DFT results

Formula & Symmetry & Theory & Volume [A^3/atom] \\
\hline
Ga2 Mn1 Pd6 & C2/m, #12 & r2SCAN & 14.7 \\
Ca2 Rh5 Sn4 & Fmmm, #69 & r2SCAN & 21.2 \\
Cu2 In1 Pd5 & I4/mmm, #139 & r2SCAN & 14.7 \\
Cu5 Pd4 Pt1 & P4/mmm, #123 & r2SCAN & 13.3 \\